Simulation summary

Within HSE06//r2SCAN+rVV10, Cl-terminated Ge(100)-(2×1), one Cl per dimer atom, after substituting F for 3.1 Cl per nm² (surface area of 1.28 nm² per cell) (remark: r2SCAN+rVV10 missed its lab check on level shifts) is found to have a vacuum-level shift ΔE_vac from the unmodified surface, with the slab-interior potential as reference of 0.34 eV.

Within HSE06//r2SCAN+rVV10, initially bare Si(111), with adatoms and rest atoms (2×2), after adsorbing 7.8 Br per nm² (1.53 nm² cell) (remark: a rebuilt layer, which a real surface needn't reach; r2SCAN+rVV10 missed its lab check on level shifts) is found to have a vacuum-level shift ΔE_vac from the unmodified surface, with the slab-interior potential as reference of 0.73 eV.